* alpha-Fe, substitutional Co impurity (Co(Fe)), site fraction 1/32: DFT (LDA) (remark: doubtful) electronic DOS in a window of about ±0.4 eV centered on the Fermi energy 0.983 states/eV per atom, net spin magnetic moment per cell 66.61 μ_B
* PbSiGe₂ (#1), neutral H in an interstitial position (Hᵢ), simulation box of 32 atoms: DFT-r2SCAN (remark: doubtful) electronic DOS in a window of about ±0.4 eV centered on the Fermi energy 0.135 states/eV per atom
* dyscrasite (Ag₃Sb) (#25): DFT-r2SCAN electronic DOS in a window of about ±0.4 eV centered on the Fermi energy 0.288 states/eV per atom
* lautite (CuAsS): LAK electronic DOS in a window of about ±0.4 eV centered on the Fermi energy 0.052 states/eV per atom
* In3AsSbP (Cmc21): DFT-PBE electronic DOS in a window of about ±0.4 eV centered on the Fermi energy 0.420 states/eV per atom
* GaAlNAs (#156), S incorporated on the As sublattice (S(As)), 11.1% S-doped: DFT-PBEsol electronic DOS in a window of about ±0.4 eV centered on the Fermi energy 0.110 states/eV per atom
* cobalt telluride (CoTe) (#194), (112̄0) surface, slab thickness = 5.9 Å: DFT-PBE electronic DOS in a window of about ±0.4 eV centered on the Fermi energy 1.013 states/eV per atom
* Si₂CGe (#156), P incorporated on the Ge sublattice (P(Ge)), site fraction 1/9: DFT-r2SCAN electronic DOS in a window of about ±0.4 eV centered on the Fermi energy 0.188 states/eV per atom
* ordered W₀.₅Mo₀.₅Si₂ (#11): DFT-PBEsol electronic DOS in a window of about ±0.4 eV centered on the Fermi energy 0.123 states/eV per atom
* NiS (P-3m1): DFT-PBEsol electronic DOS in a window of about ±0.4 eV centered on the Fermi energy 0.700 states/eV per atom
* FeSb2 (I4/mcm), Co substituting for Fe, 1 in 8: DFT-PBEsol electronic DOS in a window of about ±0.4 eV centered on the Fermi energy 0.843 states/eV per atom, DOS spin polarization near EF -1.64 %, net spin magnetic moment per cell 1.106 μ_B, highest spin magnetic moment among all atomic sites 1.414 μ_B
* titanium aluminum oxide (TiAl₃O₆) (#146): WC electronic DOS in a window of about ±0.4 eV centered on the Fermi energy 0.337 states/eV per atom, DOS spin polarization near EF 98.48 %, highest spin magnetic moment among all atomic sites 0.771 μ_B
* HfMoSe₃Te (#156), neutral Te-on-Hf antisite (Te(Hf)), simulation box of 24 atoms: rev-vdW-DF2 electronic DOS in a window of about ±0.4 eV centered on the Fermi energy 0.343 states/eV per atom
* TaMoS₂Se₂ (#187), vanadium incorporated on the Mo sublattice, site fraction 1/4: rev-vdW-DF2 (remark: doubtful) electronic DOS in a window of about ±0.4 eV centered on the Fermi energy 0.511 states/eV per atom
* RuHf2NbO8 (Cmm2), In substituting for Hf (site 2 of 2), 1 in 4: DFT-PBE (remark: doubtful: the average over energy may be far from the value at the Fermi level itself, and can even change the other way) electronic DOS in a window of about ±0.4 eV centered on the Fermi energy 0.305 states/eV per atom, DOS spin polarization near EF -82.24 %
* CoNiAl₂ intermetallic (#123), Pt incorporated on the Co sublattice (Pt(Co)), 25% Pt-doped: DFT-PBEsol electronic DOS in a window of about ±0.4 eV centered on the Fermi energy 0.499 states/eV per atom, DOS spin polarization near EF 0.74 %, net spin magnetic moment per cell 1.728 μ_B, highest spin magnetic moment among all atomic sites 0.559 μ_B
* hafnium zirconium niobium nitride (HfZrNbN₃) (#5), Sc incorporated on the Zr sublattice (Sc(Zr)), site fraction 1/5: DFT-r2SCAN electronic DOS in a window of about ±0.4 eV centered on the Fermi energy 0.332 states/eV per atom
* lanthanum antimonide (La₂Sb) (#139): DFT-PBEsol electronic DOS in a window of about ±0.4 eV centered on the Fermi energy 1.168 states/eV per atom
* molybdenum nitride (MoN) (#194), W incorporated on the Mo sublattice (W(Mo)) (site 1 of 2), site fraction 1/16: DFT-PBEsol electronic DOS in a window of about ±0.4 eV centered on the Fermi energy 0.407 states/eV per atom
* tantalum titanium nitride (TaTi₃N₄) (#164), neutral Ta-on-Ti antisite (Ta(Ti)) (site 2 of 2), simulation box of 32 atoms: DFT-PBE electronic DOS in a window of about ±0.4 eV centered on the Fermi energy 0.639 states/eV per atom
* Ti3C2Si (P63/mmc): DFT-PBE electronic DOS in a window of about ±0.4 eV centered on the Fermi energy 0.309 states/eV per atom
* TiSn₃S₄Te₂Se₂ (#12): WC electronic DOS in a window of about ±0.4 eV centered on the Fermi energy 0.372 states/eV per atom
* Zr₂Fe₃Ga intermetallic (#194): DFT-r2SCAN electronic DOS in a window of about ±0.4 eV centered on the Fermi energy 0.616 states/eV per atom, DOS spin polarization near EF -9.92 %, highest spin magnetic moment among all atomic sites 2.037 μ_B
* Cu₇Zn intermetallic (#10): vdW-DF2 electronic DOS in a window of about ±0.4 eV centered on the Fermi energy 0.284 states/eV per atom
* SrYTiB₂O₇ (#146): revTPSS (remark: doubtful) electronic DOS in a window of about ±0.4 eV centered on the Fermi energy 0.230 states/eV per atom, DOS spin polarization near EF 96.60 %
* chromium tungsten molybdenum nitride (Cr₂WMoN₄) (#156), Ti incorporated on the Mo sublattice (Ti(Mo)), site fraction 1/4: TPSS electronic DOS in a window of about ±0.4 eV centered on the Fermi energy 0.570 states/eV per atom
* Ti3V2Si3 (P63/mcm), Cr substituting for V, 1 in 8: DFT-PBE electronic DOS in a window of about ±0.4 eV centered on the Fermi energy 0.689 states/eV per atom
* hafnium tantalum niobium carbide (HfTaNbC₃) (#44): optB88-vdW electronic DOS in a window of about ±0.4 eV centered on the Fermi energy 0.290 states/eV per atom
* tantalum tungsten molybdenum sulfide (TaW₂MoS₈) (#187), neutral S vacancy (V(S)) (site 3 of 4), simulation box of 36 atoms: PBE+D3(BJ) electronic DOS in a window of about ±0.4 eV centered on the Fermi energy 0.188 states/eV per atom
* Fe₂PCl, Si incorporated on the P sublattice (Si(P)) in a sheet, 25% Si-doped: DFT (LDA) electronic DOS in a window of about ±0.4 eV centered on the Fermi energy 0.889 states/eV per atom, DOS spin polarization near EF -18.00 %
* ordered GaP₀.₅Sb₀.₅ (#156), neutral Sb-on-P antisite (Sb(P)), simulation box of 36 atoms: DFT-PBE electronic DOS in a window of about ±0.4 eV centered on the Fermi energy 0.073 states/eV per atom
* SnSi₄CGe₄ (#8), neutral Ge vacancy (V(Ge)) (site 4 of 4), simulation box of 30 atoms: GFN1-xTB (tight binding) electronic DOS in a window of about ±0.4 eV centered on the Fermi energy 0.340 states/eV per atom